Simulation summary

monoclinic Hf5N5O2 in #12 | SevenNet-l3i5 (machine-learned potential) | cell volume per atom 12 Å³/atom
GeSnO4 in Cmmm, (100) surface, 9.8 Å film | MACE-MPA-0 (machine-learned potential) | γ_surf 1.0 J/m^2
tetragonal Zn2TeS in #115 | revPBE+D3(BJ) | cell volume per atom 23 Å³/atom
orthorhombic TiMo in #65, (1 0 0)-oriented surface, film thickness 11.1 Å | LDA (VWN) (remark: doubtful: it includes the strain energy of another functional's geometry) | γ_surf 2.8 J/m^2
In5As4Sb in I-4m2, (100) surface, 6.6 Å film | r²SCAN | conduction band minimum below the vacuum level 4.5 eV
HfMoP in P-62m | GGA-PBE | cell volume per atom 16 Å³/atom
monoclinic Bi3SbSeTe5 in #8, (0 1 0)-oriented surface, film thickness 4.3 Å | GGA-PBEsol | ⟨dNN⟩ 2.777 Å | film thickness measured between the outermost atomic centers 3.948 Å | shortest nearest-neighbor distance 2.569 Å
bcc Fe | RPBE | magnetic moment 2.1 μB per atom [experimental value: saturation moment per atom = 2.18 μB (derived from measured magnetisation and density)]
HfZr2N3 in Immm, (001) surface, 14.4 Å film | optB86b-vdW | density of states within about 0.2 eV of the Fermi energy 0.384 states/eV per atom
beta-Y2Si2O7 in #12, (1 1 0)-oriented surface, film thickness 5.4 Å | HSE06@PBE | theoretical minimum direct band gap 5.468 eV
tetragonal La3Ni2B2N3 in #139, (1 0 0)-oriented surface, film thickness 5.6 Å | GGA-PBEsol | vacuum work function 2.8 eV
monoclinic MoSeTe in #6, Sb-on-Mo substitution (next to 2 Mo, 2 Se and 4 Te), x_Sb = 12.5% | PBE+D3(BJ) | density of states within about 0.4 eV of the Fermi energy 0.417 states/eV per atom
chalcopyrite CuGaSe2 in I-42d, (110) surface, 8.0 Å film | RPBE | E_vac − E_VBM 5.1 eV
orthorhombic MgSiAs2 in #33, (0 1 0)-oriented surface, film thickness 12.6 Å | GGA-PBEsol | E_vac − E_VBM 5.3 eV
Ba3Sr3Pb2SO in I-42m | HSE (remark: doubtful: it includes the strain energy of another functional's geometry) | enthalpy of mixing ΔH_mix from the P-4m2 end members Ba3Sr3Pb2O2 and Ba3Sr3Pb2S2 3.791 meV atom⁻¹
A15 Nb3Sn, Zr-on-Nb substitution, x_Zr = 4.17% | r²SCAN | unit-cell parameter a 5.316 Å | average bond length at the dopant site (14 nearest neighbors) 3.123 Å | volume change per atom 0.784 %
rhombohedral ScAlGa2N4 in #160, neutral Ga vacancy defect (site 2 of 2), biaxially strained by +0.8% in the (0001) plane, cell of 32 atoms | GGA-PBE | mean radial shift ⟨Δr⟩ of the defect's first neighbours (negative if inward) 0.112 Å | largest displacement magnitude among host-lattice atoms 0.122 Å
monoclinic Mg2CdZnO4 in #8, (0 1 0)-oriented surface, film thickness 8.4 Å | GGA-PBE | E_vac − E_VBM 5.7 eV
graphite (C) in P63/mmc, Si substituting for C (site 1 of 2), 1 in 36 | revTPSS (remark: doubtful: it includes the strain energy of another functional's geometry) | energy of substitution 3.9 eV
ScCuSi in P31m, Ta substituting for Sc, 1 in 9 | GGA-PBEsol | energy of substitution 1.2 eV
B3 AlP | GGA-PBE | cell volume per atom 21 Å³/atom
MgZn2S3, (010)-oriented slab, approximately 12 Å thick, {110} in cubic notation, with tellurium replacing the outermost sulfur | DFT-LDA | conduction band minimum below the vacuum level 3.6 eV
trigonal Pd2Ge in #157, Ga-on-Ge substitution (site 1 of 2), 1/9 substitution | GGA-PBEsol | unit-cell parameter a 6.681 Å | length of lattice vector c 3.424 Å | average bond length at the dopant site (9 nearest neighbors) 2.620 Å | volume change per atom 0.040 %
orthorhombic RhIrO4 in #65 | GGA-PBEsol | ΔEf -0.9 eV/atom
WSTe, sheet | vdW-DF-cx (remark: doubtful) | conduction band minimum below the vacuum level 3.2 eV
15R-SiC in R3m, N substituting for C (site 2 of 5), 1 in 20 | GGA-PBEsol | unit-cell parameter a 3.077 Å | length of lattice vector c 37.67 Å | average bond length at the dopant site (4 nearest neighbors) 1.918 Å | volume change per atom -0.507 %
trigonal Cd2HgS2Se in #156, (11-20)-oriented surface, film thickness 4.3 Å | MS2 | conduction band minimum below the vacuum level 4.0 eV
trigonal SnGe2Si5 in #156, Sb-on-Ge substitution (next to 1 Ge and 3 Si), 1/8 substitution | TPSS | density of states within about 0.4 eV of the Fermi energy 0.168 states/eV per atom
PtNiSi2 in Pmn21, (100) surface, 3.5 Å film | GGA-PBE | ⟨dNN⟩ 2.249 Å | film thickness measured between the outermost atomic centers 1.800 Å | shortest nearest-neighbor distance 2.202 Å
hexagonal NbMoS4 in #187, N-on-S substitution (next to 3 Nb), +3% equibiaxial strain parallel to (0001), N doping level 6.25% | GGA-PBE (remark: doubtful) | density of states within about 0.4 eV of the Fermi energy 0.370 states/eV per atom
Sn3PbSeS3 in P4/mmm | GGA-PBE | theoretical electronic band gap 0.0 eV
monoclinic MgCd4STe4 in #8, neutral Te vacancy defect (site 2 of 4), 30-atom simulation cell, with respect to the elemental phases | PET-OMat-S+D3(BJ) (machine-learned potential) | formation enthalpy 2.6 eV